Computed values

Compound  System  Theory  Remark  Result
perovskite (SrHfO3)_8 cell with 1 O missing and Sr occupying 1 of the Hf positions  0 K clamped monodomain response, lowest-energy atomic arrangement found, zero-stress geometry in P1, axes apc ≤ bpc ≤ cpc  DFT (LDA)  not checked against measurements  εr along b between E = −1 and +1 MV/cm 28.2; polarization change ΔP along b under a field of 1 MV/cm applied in the stiffer sense 2.39 μC/cm²; volumetric capacitive energy density at 1 MV cm⁻¹ along b, for the field sign giving the smaller induced polarization 1.19 J/cm³; ΔPb from 0 to 1 MV/cm (E ∥ b, softer sense) 2.43 μC/cm²; Wst (1 MV/cm, E ∥ b, softer sense) 1.22 J/cm³
rutile-type TiO2–GeO2 superlattice with (110) interfaces  2 and 1 cation planes in turn, stress-free, space group Cmmm, the ideal rutile cell's axes a ≤ b, single domain at 0 K and fixed strain  DFT-PBEsol  the same calculation in r2SCAN+rVV10 missed its lab check; undoped rutile TiO2 comes out much too soft  effective dielectric permittivity across the layers for a field swing of ±1 MV/cm 42.8; out-of-plane ΔP at E = 1 MV/cm 3.70 μC/cm²; dielectric energy density under a field of 1 MV/cm applied normal to the layers 1.84 J/cm³
perovskite phase of SrTiO3  (111) film clamped to the lattice of SrVO3, space group P-1, pseudocubic axes a ≤ b ≤ c, single domain at 0 K and fixed strain  r²SCAN+rVV10 with PBEsol's Born charges and ε∞  this method missed its lab check; omits the quantum motion that keeps real SrTiO3 non-polar  through-thickness large-signal dielectric constant κ for a ±1 MV/cm field swing 223; electric-field-induced polarisation normal to the film plane at 1 MV/cm 19.66 μC/cm²; capacitive energy density at 1 MV/cm (E ⊥ film plane) 7.33 J/cm³
rutile TiO2 with 2 Sc for Ti and 2 interstitial Li in 8 formula units  lowest arrangement found, stress-free, space group C2, the ideal rutile cell's axes a ≤ b, single domain at 0 K and fixed strain  DFT-PBEsol  the same calculation in r2SCAN+rVV10 missed its lab check; the cell is polar, so this may be a frozen ferroelectric's response; undoped rutile TiO2 comes out much too soft  secant permittivity along c between ±1 MV/cm 85.9; induced polarization at 1 MV/cm in the stiffer direction along the c axis 6.41 μC/cm²; electrostatic energy density stored under a c-axis field of 1 MV/cm in the stiffer sense 3.10 J/cm³; induced polarization at 1 MV/cm in the softer direction along the c axis 8.64 μC/cm²; capacitive energy density at a c-axis field of 1 MV/cm (dielectrically softer polarity) 4.61 J/cm³
perovskite CaZrO3  (001) film at +2% biaxial strain, space group P21/m, pseudocubic axes a ≤ b, single domain at 0 K and fixed strain  r²SCAN+rVV10 with PBEsol's Born charges and ε∞  not checked against measurements  through-thickness large-signal dielectric constant κ for a ±1 MV/cm field swing 26.6; electric-field-induced polarisation normal to the film plane at 1 MV/cm 2.26 μC/cm²; capacitive energy density at 1 MV/cm (E ⊥ film plane) 1.13 J/cm³
perovskite-type SrTiO3 co-doped on the Ti sublattice with 1 Ga and 1 Nb per 4 formula units  0 K clamped monodomain response, lowest-energy atomic arrangement found, zero-stress geometry in P4, axes apc ≤ bpc ≤ cpc  DFT-PBEsol  the same calculation in r2SCAN+rVV10 missed its lab check; functionals disagree on whether it's polar; the cell is polar, so this may be a frozen ferroelectric's response; omits the quantum motion that keeps real SrTiO3 non-polar  εr along b between E = −1 and +1 MV/cm 127; induced dielectric polarization P_ind (E ∥ b, 1 MV/cm) 11.12 μC/cm²; charged energy density for a b-axis field of 1 MV/cm 4.02 J/cm³
perovskite-type SrHfO3 co-doped on the Hf sublattice with 1 Mg and 2 Ta per 8 formula units  lowest arrangement found, stress-free, space group P-1, pseudocubic axes a ≤ b ≤ c, single domain at 0 K and fixed strain  DFT-PBEsol  not checked against measurements  a-axis large-signal dielectric constant κ for a ±1 MV/cm field swing 34.5; induced polarization P_ind (1 MV/cm, E ∥ a) 2.97 μC/cm²; energy stored per unit volume at 1 MV/cm in the a direction 1.48 J/cm³
rutile TiO2 with 1 Si for Ti in 8 formula units  (110) film clamped to the lattice of IrO2, space group Cm, the ideal rutile cell's axes a ≤ b, single domain at 0 K and fixed strain  r²SCAN+rVV10 with PBEsol's Born charges and ε∞  this method missed its lab check; for one orientation of the dopants; the cell is polar, so this may be a frozen ferroelectric's response; undoped rutile TiO2 comes out much too soft  through-thickness large-signal dielectric constant κ for a ±1 MV/cm field swing 61.8; out-of-plane ΔP at 1 MV/cm (stiffer polarity) 5.36 μC/cm²; stored energy density at an out-of-plane field of 1 MV/cm in the stiffer direction 2.65 J/cm³
anatase-type TiO2 doped with 1 Ti-site Y and 1 O-site F per 16 formula units  lowest arrangement found, stress-free, space group Pm, the ideal anatase cell's axes a ≤ b, single domain at 0 K and fixed strain  r²SCAN+rVV10 with PBEsol's Born charges and ε∞  this method missed its lab check; seems to include a switch that may be irreversible; the cell is polar, so this may be a frozen ferroelectric's response  εr along b between E = −1 and +1 MV/cm 88.7; polarization change ΔP along b under a field of 1 MV/cm applied in the stiffer sense 5.33 μC/cm²; volumetric capacitive energy density at 1 MV cm⁻¹ along b, for the field sign giving the smaller induced polarization 2.60 J/cm³; ΔPb from 0 to 1 MV/cm (E ∥ b, softer sense) 10.21 μC/cm²; Wst (1 MV/cm, E ∥ b, softer sense) 3.00 J/cm³
rutile-phase TiO2 containing 1 Al and 1 Ta in place of Ti atoms per 8 formula units  most stable candidate in the search, -2% biaxially strained (110) layer with Cm symmetry, rutile prototype axes with b ≥ a, monodomain at 0 K with no strain relaxation  r²SCAN+rVV10 with PBEsol's Born charges and ε∞  this method missed its lab check; for one orientation of the dopants; the cell is polar, so this may be a frozen ferroelectric's response; undoped rutile TiO2 comes out much too soft  through-thickness large-signal dielectric constant κ for a ±1 MV/cm field swing 103; out-of-plane ΔP at 1 MV/cm (stiffer polarity) 8.43 μC/cm²; stored energy density at an out-of-plane field of 1 MV/cm in the stiffer direction 4.09 J/cm³
4-formula-unit SrTiO3 perovskite supercell with 1 Hf substituted for Ti  (001) epi film, biaxial strain -3%, SG P4, pc axes a ≤ b, single domain, 0 K, const. strain  DFT (LDA)  the same calculation in r2SCAN+rVV10 missed its lab check; for one orientation of the dopants; the cell is polar, so this may be a frozen ferroelectric's response; omits the quantum motion that keeps real SrTiO3 non-polar  through-thickness large-signal dielectric constant κ for a ±1 MV/cm field swing 39.8; out-of-plane ΔP at 1 MV/cm (stiffer polarity) 3.29 μC/cm²; stored energy density at an out-of-plane field of 1 MV/cm in the stiffer direction 1.61 J/cm³
rutile TiO2 with 1 Zr for Ti in 8 formula units  (110) film clamped to the lattice of RuO2, space group P1, the ideal rutile cell's axes a ≤ b, single domain at 0 K and fixed strain  r²SCAN+rVV10 with PBEsol's Born charges and ε∞  this method missed its lab check; functionals give different space groups; for one orientation of the dopants; seems to include a switch that may be irreversible; the cell is polar, so this may be a frozen ferroelectric's response; undoped rutile TiO2 comes out much too soft  through-thickness large-signal dielectric constant κ for a ±1 MV/cm field swing 345; out-of-plane ΔP at 1 MV/cm (stiffer polarity) 29.05 μC/cm²; stored energy density at an out-of-plane field of 1 MV/cm in the stiffer direction 12.45 J/cm³
anatase-type TiO2 containing 2 oxygen vacancies and 2 Ti-site Sr for every 8 formula units  most stable configuration found, cell and ions fully relaxed, P-1 symmetry, ideal anatase axes (a ≤ b), single-domain response at fixed strain, T = 0 K  DFT (LDA)  the same calculation in r2SCAN+rVV10 missed its lab check; the anatase cell is probably only metastable; the anatase cell is partly reconstructed  secant permittivity along c between ±1 MV/cm 15.6; induced polarisation along the c axis at 1 MV/cm 1.29 μC/cm²; energy stored per unit volume in a 1 MV/cm field parallel to c 0.65 J/cm³
4-formula-unit SrTiO3 perovskite supercell with 1 Ba substituted for Sr  (001) film at -3% biaxial strain, space group Cmm2, pseudocubic axes a ≤ b, single domain at 0 K and fixed strain  DFT (LDA)  the same calculation in r2SCAN+rVV10 missed its lab check; for one orientation of the dopants; the cell is polar, so this may be a frozen ferroelectric's response; omits the quantum motion that keeps real SrTiO3 non-polar  through-thickness large-signal dielectric constant κ for a ±1 MV/cm field swing 39.2; out-of-plane ΔP at 1 MV/cm (stiffer polarity) 3.21 μC/cm²; stored energy density at an out-of-plane field of 1 MV/cm in the stiffer direction 1.59 J/cm³
perovskite SrTiO3 with 1 Hf for Ti in 4 formula units  (001) film clamped to the lattice of SrMoO3, space group P1, pseudocubic axes a ≤ b, single domain at 0 K and fixed strain  DFT-PBEsol  the same calculation in r2SCAN+rVV10 missed its lab check; for one orientation of the dopants; the cell is polar, so this may be a frozen ferroelectric's response; omits the quantum motion that keeps real SrTiO3 non-polar  through-thickness large-signal dielectric constant κ for a ±1 MV/cm field swing 53.8; out-of-plane ΔP at 1 MV/cm (stiffer polarity) 4.08 μC/cm²; stored energy density at an out-of-plane field of 1 MV/cm in the stiffer direction 1.99 J/cm³
perovskite phase of SrSnO3  (001) thin film, -2% in-plane biaxial strain, P21/m, pseudocubic setting with a ≤ b, single domain, clamped cell, 0 K  DFT-PBEsol  not checked against measurements  through-thickness large-signal dielectric constant κ for a ±1 MV/cm field swing 18.1; electric-field-induced polarisation normal to the film plane at 1 MV/cm 1.52 μC/cm²; capacitive energy density at 1 MV/cm (E ⊥ film plane) 0.76 J/cm³